First-principles data

formula	space group	system	functional	HSE06 density-of-states hole mass m_dh [m_e]
Ag₂Ga₂SeTe₃	#5	-	HSE06 with spin-orbit coupling where it matters, at 300 K	0.35
K₇LiO₁₂Pb₈	#1	carriers: holes	HSE06 with spin-orbit coupling where it matters, at 300 K	0.34